1. PuOF (P4/nmm, tetragonal), P substitutional on O (P_O), 1-in-8 replacement: PBEsol net spin magnetic moment per cell 39 μB, largest local spin magnetic moment μ_spin 4.250 μB
2. Sr2HFCl2 (P-4m2, tetragonal), neutral vacant Cl site (Va_Cl), 24 atoms/cell: PBEsol net spin magnetic moment per cell 1 μB, largest local spin magnetic moment μ_spin 0.019 μB